Simulation summary

Q: What does r2SCAN+rVV10 give for HfCl4 adsorbed on a full inhibitor layer of (dimethylamino)trimethylsilane (bound by SiMe3(NMe2) + H* → SiC3H9* + C2H7N; 3.4 per nm²), less one molecule per cell, on a-TiO2 (4.1 OH/nm²) (1.46 nm² cell) (remark: one patch of a glass that a learned potential made)?
A: The shortest adsorbate–surface Cl–Ti distance (Cl of the adsorbate, Ti of the surface) is 2.62 Å, the shortest adsorbate–surface Hf–O distance (Hf of the adsorbate, O of the surface) is 2.09 Å, the precursor Hf height relative to the top of the undisturbed layer (highest heavy atom) is -2.6 Å and the Q_Bader(adsorbate) is -0.10 e.

Task: estimate the DFT-HSE06 result for a Ga interstitial (Ga_i) in monoclinic InGaZnO4 (space group #10) (Ga and Zn ordered in rows, charge +2, spin 1/2, about Cs symmetry) (remark: this charge is never the stable one).
Answer: total spin population on the Ga atoms 0.18 electrons, total spin population on the In atoms 0.23 electrons, total spin population on the O atoms 0.57 electrons and total spin population on the Zn atoms 0.02 electrons

Q: What does r2SCAN+rVV10 on rescaled PBEsol geometries give for the step along [1-11] on the (110) surface of WSi2 (C11b structure, unreconstructed, one layer high, from the vicinal (2 1 -1) surface with terraces 5.9 Å wide, lowest-energy edge termination in PBEsol at midway chemical potentials, whose least coordinated atom is Si with 5 neighbours, stoichiometric) (remark: such dipoles came out smaller than the few measured ones)?
A: The step dipole per period along the edge (positive values lower the work function) is -0.269 D.

Q: What does ωB97M-V//ωB97X-D3(BJ) give for the unimolecular gas-phase decomposition of Fe(CO)4(OH2) to Fe(CO)4 + H2O (remark: not checked against measurements; the double hybrid and the other functionals disagree; a ground state's spin is unsure)?
A: The bond strength (BDE, 0 K) is 0.34 eV.

Task: estimate the ωB97M-V//PBE0-D3(BJ) result for the gas-phase reaction SnMe2(NH2)2 → SnMe2(NH2) + NH2 (remark: not checked against measurements).
Answer: BDE_298 316.5 kJ mol⁻¹, reaction free energy at 298 K and 1 bar 269 kJ mol⁻¹, reaction free energy at 500 K and 1 bar 235 kJ mol⁻¹ and reaction free energy at 700 K and 1 bar 203 kJ mol⁻¹

Q: What does ωB97M-V/C-PCM//B3LYP-D4 with no outer waters and a literature proton hydration energy give for H⁺ release from aqueous [Pb(H2PO4)(H2O)4]⁺ with elimination of H2O to form dissolved [Pb(HPO4)(H2O)3] (ligand, in any protonation state: phosphate) (remark: the same calculation in ωB97M-V/SMD missed its lab check)?
A: The negative base-10 logarithm of the acid dissociation constant at 25 °C is 3.0.

Q: What does r2SCAN-D4//ωB97X-D3(BJ) give for the gas-phase DI channel e⁻ + InCl2(NH2) → 2e⁻ + InCl(NH2)⁺ + Cl (remark: not checked against measurements)?
A: The thermochemical threshold at 0 K is 11.31 eV.

Task: estimate the rev-vdW-DF2 result for Mo(NH)F* dissociation to MoF* + NH* on β-Mo2N(001) (Mo/N termination) (remark: this method missed its lab check; the barrier may be far too high, as the path may not begin at the reactant's lowest pose).
Answer: reaction barrier measured from the adsorbed reactant 1.22 eV

Task: estimate the HISS result for a Mg-for-Si substitution (Mg_Si) in β-Si3N4 (net spin 1 μB at charge -1 and 0 μB at charge -2) (remark: such values missed their lab check).
Answer: structural relaxation energy of the q = -1 state from the atomic positions of the q = -2 state 0.96 eV, mean number of phonons emitted (Huang–Rhys factor) on relaxing in charge state -1 from the charge -2 geometry 12, effective phonon frequency ħΩ for charge state -1 in the -1/-2 configuration coordinate diagram 71 meV, structural relaxation energy of the q = -2 state from the atomic positions of the q = -1 state 1.06 eV, mean number of phonons emitted (Huang–Rhys factor) on relaxing in charge state -2 from the charge -1 geometry 12 and effective phonon frequency ħΩ for charge state -2 in the -1/-2 configuration coordinate diagram 80 meV

Q: What does DFT-HSE06 give for interstitial O near the a-SiO2/a-InGaZnO4 interface (3.0 Å into the amorphous InGaZnO4 from interface 2, bonded to 1 In + 1 O at charge +1, bonded to 3 In at charge -2) (remark: one site in one model)?
A: The net spin magnetic moment in charge state +1 is 1 Bohr magnetons, the O–O bond length, the shortest bond of the O atom, in charge state +1 is 1.297 Å, the IAO atomic charge of O for the defect in charge state +1 is -0.25 e and the Hirshfeld spin on the main spin-bearing atom, O, q = +1 is 0.53 Bohr magnetons.

Task: estimate the rev-vdW-DF2 result for the transition state for diffusion of C into the stepped Mo(321) surface (1.8 C atoms/nm², between its most stable site up to 2.15 Å deep and that 2.15 to 4.3 Å deep).
Answer: frequency ν of the softer of the two C vibrations perpendicular to the diffusion path, host held fixed 641 cm⁻¹ and ν_⊥(C) (higher of two modes perpendicular to the path, fixed host) 667 cm⁻¹

Q: What does rev-vdW-DF2 give for AbC AcB-stacked antiparallel bilayer HfS2 (under a vertical pressure of 8 GPa, sites lettered from the bottom, anions in capitals) (remark: not checked against measurements; sensitive to the choice of valence shells)?
A: The vertical separation between the closest atomic planes of neighboring layers is 2.489 Å.

Q: What does r2SCAN + Boltzmann transport give for CsCl-type IrAl(110) with one Ti adatom per surface cell (101 Å² surface cell) (remark: this method missed its lab check on pure metals; a wider cell would probably scatter more)?
A: The 1 − p, with p the Fuchs specularity parameter (0 for specular reflection) is 0.328, the surface-scattering contribution to the resistivity–thickness product per surface, thick-film limit, averaged over current directions is 14.24 μΩ cm nm, the dρ/d(1/t) per surface in the thick-film limit, J ∥ [001] is 8.37 μΩ cm nm, the dρ/d(1/t) per surface in the thick-film limit, J ∥ [1-10] is 19.93 μΩ cm nm, the diffuse surface scattering cross section per defect is 8.1 Å² and the Δ(ρt) relative to the clean surface, per defect per nm² is 3.51 μΩ cm nm.

Q: What does r2SCAN + a Boltzmann size-effect model give for ε-Au3In ((011) top surface, current in that plane and perpendicular to [100], single crystal with fully diffuse surfaces, with the a axis shorter than b) (remark: not checked against measurements; its bulk resistivity comes from a calculation that missed its lab check)?
A: The film resistivity ρ at t = 5 nm, T = 295 K is 21.6 μΩ cm, the film resistivity ρ at t = 10 nm, T = 295 K is 16.9 μΩ cm and the film resistivity ρ at t = 20 nm, T = 295 K is 14.5 μΩ cm.

Task: estimate the PBEsol ΔSCF on HSE06 geometries result for an O atom (bonded to 1 Si at 1.60 Å and 1 Al at 1.71 Å with an angle of 119°; 3.6 Å from the defect's centre; 1.1 Å into the amorphous SiO2 from the interface) at interstitial H (charge -1; 1.5 Å into the amorphous Al2O3 from the interface) in a stack of amorphous Al2O3 on amorphous SiO2 (remark: atoms' shifts narrowly missed their lab check; one small model of the interface).
Answer: O 1s core-level shift (CLS) referenced to the same atom in the defect-free cell -0.58 eV, initial-state contribution to the O 1s core-level shift relative to the same atom without the defect -0.57 eV and final-state term of ΔE_B(O 1s) relative to the same atom in the defect-free model -0.01 eV

Q: What does rev-vdW-DF2 give for TiBr4 on clean Cu(111) (coverage 1.14 per nm², intact)?
A: The shortest adsorbate–surface Ti–Cu distance is 2.35 Å.

Q: What does scalar-relativistic CCSD(T) give for a neutral B atom interacting with a neutral In atom in vacuum (lowest electronic state found, spin-unrestricted) (remark: unlike r2SCAN's)?
A: The twice the total spin projection (2S_z) at 0.35 Å is 0.00.

Task: estimate the HSE06-D3(BJ)//r2SCAN+rVV10 result for butylsilane adsorbed on a-SiO2 (4.1 OH/nm²) (1.45 nm² cell) (remark: not checked against measurements; one patch of a glass that a learned potential made; the slab has a lower form).
Answer: molecular E_ads, negative for exothermic adsorption -0.83 eV

Q: What does r2SCAN-D4//ωB97X-D3(BJ) give for the reaction SiH2(g) + e⁻ → SiH⁺(g) + H⁻(g) + e⁻ (remark: not checked against measurements)?
A: The thermochemical threshold at 0 K is 10.64 eV.

Q: What does HSE06 on r2SCAN+rVV10 geometries give for antipolar orthorhombic Hf0.5Zr0.5O2 (Pbca) with 3.12% N substitution on the anion sublattice and 1.56% compensating vacancies on the O sublattice (stress-free, one quasi-random Hf16Zr16O61N2 cell) (remark: not checked against measurements)?
A: The calculated band gap E_g (counting any defect levels) is 4.6 eV.

Q: What does DFT-r2SCAN give for 3C-SiC (F-43m) with N on 1.56% of the Si sites (7.6×10²⁰ cm⁻³) (periodic array of neutral dopants, at the undoped r2SCAN lattice, site symmetry 3m, no spin-orbit coupling) (remark: not checked against measurements)?
A: The energy shift of the lowest minority-spin split CBM level relative to the undoped host is -0.006 eV, the spectral weight, lowest split CBM level (minority spin) is 28 %, the doping-induced energy shift of the second-lowest CBM sublevel, minority spin is 0.069 eV and the spectral weight of the 2nd-lowest sublevel of the split CB edge for minority spin is 66 %.

Task: estimate the DFT-PBEsol result for the Be interstitial (Be_i) in orthorhombic HfO2 (space group #29) (in the lowest form on its migration path) (remark: not checked against measurements).
Answer: lowest principal value of the force dipole tensor at defect charge q = +2, Fermi level at the top of the valence band (positive when it dilates the crystal) -4.0 eV, elastic dipole tensor, middle principal component, q = +2, E_F at VBM, positive if the defect expands the lattice 5.4 eV and largest principal value of the elastic dipole tensor in charge state +2 with the Fermi level at the VBM (positive for lattice expansion) 13.7 eV

Task: estimate the r2SCAN+rVV10 result for Er-doped wurtzite AlN with Er on 25% of cation sites (stress-free, one quasi-random Al36Er12N48 cell, uniform polarization reversal through the layered hexagonal structure).
Answer: average anion displacement relative to the cations 1.124 Å and path-averaged effective charge of an anion -2.99 e

Q: What does PBE0-D3(BJ) give for gaseous Sr(OiPr)2?
A: The permanent electric dipole moment is 4.39 D, the HOMO energy, E_HOMO is -6.27 eV, the calculated HOMO–LUMO gap is 4.90 eV, the ZPE correction to the electronic energy is 507.6 kJ mol⁻¹, the molar entropy under standard conditions of pressure, 298 K is 500 J/(mol K) and the strongest infrared absorption peak, harmonic wavenumber is 1208 cm⁻¹.

Task: estimate the rev-vdW-DF2 result for solid Cu2(C11H23N2O)2 (C11H23N2O has SMILES CC(C)N=C([N-]C(C)C)OC(C)(C)C) (molecular crystal, space group Pbca, 4 formula units per primitive cell).
Answer: volumetric mass density 1.377 g cm⁻³, smallest unit cell dimension 10.844 Å, intermediate lattice parameter 12.846 Å, lattice constant along the longest cell axis 18.205 Å and lowest zone-centre optical phonon wavenumber 25 cm⁻¹

Task: estimate the ωB97M-V/SMD//B3LYP-D4 result for the second intermediate in the cleavage of the In–N bond of the InN cluster model In(OH)F(H2O)-NHIn(OH)2(H2O) by HF2⁻ in aqueous solution (3 further explicit waters, etchant at 1 mol/L, a path on which the metal first binds the new group; at this point: with the bond whole and a new group other than water on the metal).
Answer: Wiberg bond index of the In–N bond to the leaving group 0.44, charge of the central In in Knizia's intrinsic atomic orbital scheme 1.59 e and IAO-derived partial atomic charge on the N being displaced -1.01 e

Q: What does HISS give for a Si dangling bond (backed by three O) with P in place of the Si near the interface of nitrided SiO2 on Si(001) (5.9 Å into the amorphous SiO2 from interface 1) (remark: one site in one model; not checked against measurements)?
A: The passivation reaction energy (negative if exothermic) exchanging atoms with black P and Si (Fermi level at mid-gap of Si) is 0.98 eV.

Q: What does LAK + Boltzmann transport with a constant mean free path give for Ti2Cd (space group I4/mmm) (r2SCAN structure) (remark: not checked against measurements)?
A: The Δρ_⊥/ρ_0 (orbital, averaged over three axes, Bλ = 100 T·nm) is 1.6 %, the Δρ_⊥/ρ_0 (orbital, averaged over three axes, Bλ = 1000 T·nm) is 54 %, the relative resistivity change from orbital motion in a longitudinal magnetic field, averaged over three axes at Bℓ = 100 T nm is 0.65 % and the relative resistivity change from orbital motion in a longitudinal magnetic field, averaged over three axes at Bℓ = 1000 T nm is 19 %.

Task: estimate the PBE0-D3(BJ)/SMD//B3LYP-D4 result for the Ge wet-etch step modeled by Ge-Ge cleavage of the GeH(GeH3)2-GeH3 cluster with HF in water (3 further explicit waters, etchant at 1 mol/L, direct path with no adduct) (remark: this method missed its lab check).
Answer: free energy of the pre-reaction complex with respect to the isolated reactants at 25 °C 25.7 kJ mol⁻¹, G(TS) − G(separated reactants) at 25 °C for forming Ge-F, breaking Ge-Ge and transferring 4 H 169.9 kJ mol⁻¹ and Gibbs free energy of the product complex relative to the separated reactants at 25 °C 57.4 kJ mol⁻¹

Q: What does HSE06-D3(BJ)//r2SCAN+rVV10 give for a neutral Pb atom on Si's site in (001)-oriented silicon strained −3.0% in plane, with its 2×1 surface capped by hydrogen (2.22 nm² cell) (remark: its k-points omit Γ, so the gap may be too wide)?
A: The calculated gap of the thin slab with its surface states (with Pb in the third atomic layer (between the dimer rows)) is 1.52 eV, the highest occupied level of the slab (with Pb in the third atomic layer (between the dimer rows), relative to vacuum) is -5.08 eV, the lowest unoccupied level of the slab (with Pb in the third atomic layer (between the dimer rows), relative to vacuum) is -3.56 eV, the calculated gap of the thin slab with its surface states (with Pb in the third atomic layer (under a dimer row)) is 1.52 eV, the highest occupied level of the slab (with Pb in the third atomic layer (under a dimer row), relative to vacuum) is -5.11 eV and the lowest unoccupied level of the slab (with Pb in the third atomic layer (under a dimer row), relative to vacuum) is -3.59 eV.

Task: estimate the rev-vdW-DF2//r2SCAN+rVV10 result for the etch step (*Si)2(*SiH)Si(NH2) + HF(g) + H2O(g) → (*Si)2SiF(NH2) + *SiH2 + H2O(g) (HF breaking the Si-Si dimer bond, with H2O as the proton's relay) on NH2/H-terminated Si(100)-(2×1) (one of each per dimer, all NH2 on one side of the row) (1.18 nm² cell) (remark: r2SCAN+rVV10 missed its lab check on barriers).
Answer: E_a (from the adsorbed state) 1.89 eV, ΔE_TS vs. isolated reactants 0.62 eV and energy barrier for the back reaction from the adsorbed product complex 2.39 eV

Q: What does DFT-r2SCAN give for an O atom (bonded to 2 In and 2 Ga; 3.61 Å from the defect) at interstitial H (charge +1; as a hydroxyl; nearest metals Zn at 2.4 Å, Ga at 2.5 Å, In at 2.6 Å, In at 2.9 Å and Ga at 3.0 Å) in a-In–Ga–Zn–O with cation ratio In:Ga:Zn = 3:2:1 (remark: such values missed their lab check; a learned potential made the glass)?
A: The ¹⁷O quadrupole coupling C_Q (eQV_zz/h) is -2.68 MHz and the EFG tensor asymmetry is 0.75.